optPBE-vdW predicts that neutral Mg(Al) (site 2 of 3) in MgLa2Zn3Al4 (space group P-4m2) (30-atom simulation cell) has a density of states within about 0.4 eV of the Fermi level of 0.367 states/eV per atom.
r2SCAN gives Mn(Mo) in TiTaWMo (space group F-43m) (1-in-8 replacement) a density of states within about 0.4 eV of the Fermi level of 1.126 states/eV per atom.
r2SCAN gives B(C) (site 2 of 2) in Ti4AgC3 (space group P63/mmc) (dopant: B, 5.56%) a density of states within about 0.4 eV of the Fermi level of 0.442 states/eV per atom.
HSE06 gives neutral V(C) (next to 3 Si and 1 Sn) in Sn2Si4C3Ge3 (space group P1) (24-atom simulation cell) a density of states within about 0.4 eV of the Fermi level of 0.107 states/eV per atom.
MS-PBEl gives As substituting for Ta in TaPd (space group P4/nmm) (1 in 16) a density of states within about 0.4 eV of the Fermi level of 0.500 states/eV per atom.
BEEF-vdW predicts that W substituting for Zr (site 1 of 3) in Zr5Ti3N8 (space group P4/mmm) (10% W) has a density of states within about 0.4 eV of the Fermi level of 0.412 states/eV per atom.
HISS predicts that Cd substituting for Co in PtCoO2 (space group R-3m) (1 in 7) (remark: doubtful) has a density of states within about 0.4 eV of the Fermi level of 0.069 states/eV per atom.
HSE06 gives BaPbHfNbO6 (space group F-43m) a density of states within about 0.4 eV of the Fermi level of 0.268 states/eV per atom.
optB86b-vdW gives Ag(Mg) (site 2 of 3) in Mg5RhCu4 (space group P4/mmm) (1-in-20 replacement) a density of states within about 0.4 eV of the Fermi level of 0.313 states/eV per atom.
PBEsol gives Au2CuAg3In8 (space group P1) a density of states within about 0.4 eV of the Fermi level of 0.375 states/eV per atom and an energy of mixing from AuAg2In4 and AuCu2In4 in the C2/m structure of 6.294 meV/atom.
r2SCAN predicts that As(Sn) in RhSn2 (space group I4/mcm) (1-in-16 replacement) has a density of states within about 0.4 eV of the Fermi level of 0.370 states/eV per atom.
HISS predicts that CoNiPt2 (space group P-1) has a density of states within about 0.4 eV of the Fermi level of 0.293 states/eV per atom, a spin polarisation near the Fermi level of -24.56 % and a largest spin moment on one atom of 2.410 μB.
PBEsol gives NbMn4P2(001) (space group P42/mnm) (7.2 Å thick) a density of states within about 0.4 eV of the Fermi level of 1.137 states/eV per atom.
MS-B86bl predicts that Mn(Fe) in Nb2V3Fe (space group R-3m) (1-in-4 replacement) has a density of states within about 0.4 eV of the Fermi level of 0.908 states/eV per atom.
HSEsol gives Y3GeTe2 (space group C2/m) a density of states within about 0.4 eV of the Fermi level of 0.286 states/eV per atom.
v2-sregTM predicts that TiSnPt2Se8 (space group C2/m) has a density of states within about 0.4 eV of the Fermi level of 0.244 states/eV per atom.
r2SCAN predicts that neutral Fe(i) in ZrFe3Ge2 (space group P63/mmc) (36-atom simulation cell) has a density of states within about 0.4 eV of the Fermi level of 0.629 states/eV per atom, a spin polarisation near the Fermi level of -13.36 %, a net spin moment of the cell of 39.34 μB and a largest spin moment on one atom of 2.834 μB.
r2SCAN predicts that Lu(Y) (next to 3 P and 3 Te) in Y8P3Te4Se (space group R-3m) (1-in-16 replacement) has a density of states within about 0.4 eV of the Fermi level of 0.357 states/eV per atom.
BLYP predicts that Ni substituting for Cr in PdCr2Te4 (space group I41/amd) (1 in 8) has a density of states within about 0.4 eV of the Fermi level of 0.479 states/eV per atom, a spin polarisation near the Fermi level of 13.23 %, a net spin moment of the cell of 18.49 μB and a largest spin moment on one atom of 3.102 μB.
HSE12s predicts that CaZnGe (space group P31m) has a density of states within about 0.4 eV of the Fermi level of 0.092 states/eV per atom.
optB88-vdW gives tin monotelluride (space group Fmmm) a density of states within about 0.4 eV of the Fermi level of 0.266 states/eV per atom.
HSE12s gives Ba3Hg10In (space group C2/m) a density of states within about 0.4 eV of the Fermi level of 0.443 states/eV per atom.
r2SCAN gives Te(As) in tetragonal Cu3AsS4 (1-in-5 replacement) a density of states within about 0.4 eV of the Fermi level of 0.297 states/eV per atom.
r2SCAN gives Re substituting for Mo in MoSi2 (space group Pnma) (25% Re) a density of states within about 0.4 eV of the Fermi level of 0.183 states/eV per atom.